Calculations on AlPd2Hf2 [P4/mbm] with r2SCAN meta-GGA yield a mean imaginary part of the interband dielectric function from 800 to 2500 nm of 36.
Calculations on NbNa3S4 [Fdd2] with r2SCAN meta-GGA yield a heat of formation of -1.3 eV/atom.
With HSE06 hybrid DFT, we obtain for AgPdAuF6 [P42nm] a theoretical direct band gap of 1.23 eV, a theoretical E_gap with SO coupling of 1.05 eV and a theoretical lowest direct bandgap including spin-orbit interaction of 1.07 eV.
With r2SCAN meta-GGA, we obtain for Y3AlVS7 [P63] an ab-plane effective electron mass of 3.0 m0 and an electron effective mass along c of 1.2 m0.
With r2SCAN meta-GGA, we obtain for AgMgUS4 [Imma] an electron DOS mass mde of 4.6 m0, a CB effective density of states at 300 K of 2.5e+20 cm⁻³, an energy separation to the next conduction band of the same spin of 0.02 eV, an effective mass of holes of 2.5 m0, a mdh* of 4.4 m0 and a hole effective density of states (Nv) at 300 K of 2.3e+20 cm⁻³.
With r2SCAN meta-GGA, we obtain for CuBiS [Pnma] an interband imaginary permittivity ε″ at 0.5 eV of 3.6, an interband imaginary permittivity ε″ at 0.75 eV of 6.3, an interband imaginary permittivity ε″ at 1 eV of 9.8, an interband imaginary permittivity ε″ at 1.25 eV of 11, an interband imaginary permittivity ε″ at 1.5 eV of 11 and an interband imaginary permittivity ε″ at 2 eV of 14.
Calculations on Ga2Ag3Sr [C2/m] with r2SCAN meta-GGA yield a reflectance (λ = 450 nm) of 60 %, a reflectance (λ = 550 nm) of 74 %, a reflectance (λ = 633 nm) of 77 % and a reflectance (λ = 650 nm) of 77 %.
With r2SCAN meta-GGA, we obtain for Ti3NbC2P2 [P3m1] a mean Bader charge on titanium atoms of 1.64 e, a mean Bader charge on niobium atoms of 1.57 e, a mean Bader charge on carbon atoms of -1.93 e and a mean Bader charge on phosphorus atoms of -1.32 e.